First-principles data

CoCu2Al2 [I4mm], (110) surface, t_film = 6.3 Å by HISS → net spin moment 0.4 μB/atom
Co6PdNi [P3m1], (11-20) surface, 6.3 Å film by HSEsol (remark: doubtful: the cells may be in different spin or electronic states, so their differences needn't come from the stated change) → net spin moment 1.7 μB/atom